{"compound": "a regular Ga atom (as a self-trapping site) near the interface of amorphous SiO2 on amorphous InGaZnO4 (model 2)", "system": "6.1 Å into the amorphous InGaZnO4 from interface 2, at a site bonded to 4 O, Fermi level at the VBM of amorphous InGaZnO4", "method": "hybrid DFT (HSE06)", "remark": "one site in one model; not checked against measurements", "E_f(q = 0) relative to the neutral as-built site [eV]": 0.00}
{"compound": "a regular O atom (as a self-trapping site) near the interface of amorphous HfO2 on amorphous In3GaZn2O8", "system": "6.2 Å into the amorphous HfO2 from interface 2, at a site bonded to 2 Hf, Fermi level at the VBM of amorphous In3GaZn2O8", "method": "HISS", "remark": "one site in one model; not checked against measurements", "E_f(q = +2) relative to the neutral as-built site [eV]": -2.98, "E_f(q = +1) relative to the neutral as-built site [eV]": -1.19, "E_f(q = 0) relative to the neutral as-built site [eV]": 0.00}
{"compound": "a regular C-C bond near the interface of SiO2 on the polar faces of 4H-SiC (model 4)", "system": "1.1 Å into the 4H-SiC from interface 1, the Si face, (0001), of 4H-SiC against SiO2, at a site bonded to 1 C + 3 Si, Fermi level at the VBM of 4H-SiC", "method": "hybrid DFT (HSE06)", "remark": "one site in one model; not checked against measurements", "E_f(q = 0) relative to the neutral as-built site [eV]": 0.00, "E_f(q = -1) relative to the neutral as-built site [eV]": 4.35, "E_f(q = -2) relative to the neutral as-built site [eV]": 8.06}
{"compound": "regular Si atom (as a self-trapping site) near the interface of HfO2/SiO2 on Si(001)", "system": "0.9 Å into the amorphous SiO2 from interface 3, the second interface of SiO2 with HfO2, at a site bonded to 4 O, Fermi level at the VBM of Si", "method": "HISS", "remark": "one site in one model; not checked against measurements", "E_f(q = 0) relative to the neutral as-built site [eV]": 0.00}